Calculated properties

When RbHf8Nb3N12 [P-6m2, #187] is calculated with r2SCAN meta-GGA, the incompressibility is 234 GPa. Experiment gives MgO (periclase, Fm-3m) a bulk modulus of 162.2 GPa. We ran r2SCAN meta-GGA on h-magnesia and found that its incompressibility is 138 GPa. When Co8CrTi4Si16O51 [P1, #1] is calculated with r²SCAN+U+rVV10, the incompressibility is 38 GPa. We ran r2SCAN meta-GGA on Ti6Ru8Sb3 [P3m1, #156] and found that its incompressibility is 209 GPa. We ran r2SCAN meta-GGA on Na6Cu7O14 [C2/m, #12] and found that its incompressibility is 56 GPa. We ran r2SCAN meta-GGA on Pt2AgAu3 [Amm2, #38] and found that its incompressibility is 176 GPa. We ran r2SCAN meta-GGA on Cu3Ir3S8 [R-3m, #166] and found that its incompressibility is 115 GPa. We ran r2SCAN meta-GGA on CuPaO3 [C2/m] and found that its incompressibility is 52 GPa. We ran r2SCAN meta-GGA on RbAlO2 [Fd-3m] and found that its incompressibility is 101 GPa. We ran r2SCAN meta-GGA on ScInS3 [Pnma, #62] and found that its incompressibility is 30 GPa. We ran r2SCAN meta-GGA on Mn2Co8Ir10B [P-6m2, #187] and found that its incompressibility is 248 GPa. When Aurivillius-phase SBT [Cmc21, #36] is calculated with r2SCAN meta-GGA, the incompressibility is 87 GPa. We ran r2SCAN meta-GGA on MgZn2-type ScTc2 and found that its incompressibility is 202 GPa. When Y2HfN3 [Immm] is calculated with r2SCAN meta-GGA, the incompressibility is 203 GPa. When potassium tetrachlorostannate(II) [Cc, #9] is calculated with r2SCAN meta-GGA, the incompressibility is 14 GPa. We ran r2SCAN meta-GGA on zinc rhodate spinel and found that its incompressibility is 199 GPa. When ZnSiTeO6 [P42nm, #102] is calculated with r2SCAN meta-GGA, the incompressibility is 225 GPa. We ran r²SCAN+rVV10 on Mg2Al2Se5 [C2, #5] and found that its incompressibility is 42 GPa. We ran r2SCAN meta-GGA on Cs2Hf7O15 [C2/m, #12] and found that its incompressibility is 43 GPa. When Co7IrPt24 [Pm-3m, #221] is calculated with r2SCAN meta-GGA, the incompressibility is 250 GPa. When Mg2Cd5Zn2S9 [C2, #5] is calculated with r²SCAN+rVV10, the incompressibility is 66 GPa. When Y2MgNiO6 [P21/c, #14] is calculated with r2SCAN meta-GGA, the incompressibility is 181 GPa. We ran DFT-LDA on Zr2SiAsSeS [P-4m2, #115] and found that its incompressibility is 129 GPa. We ran r²SCAN+rVV10 on low-temperature trilithium arsenate and found that its incompressibility is 74 GPa. When TlAsTeO6 [Imma, #74] is calculated with r2SCAN meta-GGA, the incompressibility is 147 GPa. When ScPtAl [P-62m, #189] is calculated with r2SCAN meta-GGA, the incompressibility is 135 GPa. When ordered Sr0.5Ca0.5I2 [P212121, #19] is calculated with r²SCAN+rVV10, the incompressibility is 23 GPa. When Ag3SiTe3 [P-3, #147] is calculated with r²SCAN+rVV10, the incompressibility is 24 GPa. When BaLaCuO2(BO3) [P4bm, #100] is calculated with r2SCAN meta-GGA, the incompressibility is 117 GPa. When Pb3Zr2TiO12 [P2/c, #13] is calculated with r²SCAN+rVV10, the incompressibility is 146 GPa. When Sr4Sb6O19 [I41/amd, #141] is calculated with r2SCAN meta-GGA, the incompressibility is 135 GPa. When Mg6ZnAlSbTe7 [Pm, #6] is calculated with r²SCAN+rVV10, the incompressibility is 42 GPa.